Calculated properties

PET-MAD-S 1.6+D3(BJ) (machine-learned potential) gives TlRhF6 [R-3] a lowest optical phonon at the zone centre (negative if imaginary) of 126.9 cm⁻¹. r²SCAN predicts that Ba2LaRuO6 [No. 2] (under 16 GPa pressure) (remark: not the ground state; doubtful: the cells may differ in a second way, such as a distortion that only some of them made, so their differences needn't come from the stated change) has a lowest optical phonon at the zone centre (negative if imaginary) of 67.60 cm⁻¹. HSE06 gives Cd5OSe4 [No. 119] (keeping the Cd5OS4 lattice) a lowest optical phonon at the zone centre (negative if imaginary) of 14.24 cm⁻¹. PBEsol predicts that TiRh2In [No. 225] (keeping the MgRh2In lattice) has a lowest optical phonon at the zone centre (negative if imaginary) of 138.7 cm⁻¹.